Calculated properties

DFT-PBE predicts that tetragonal MgTiO₃ in #99 (under 15 GPa) has a computed band gap of 2.6 eV. Measurements on MgTiO3 (R-3) at ambient pressure find a band gap of 3.7 eV (298 K).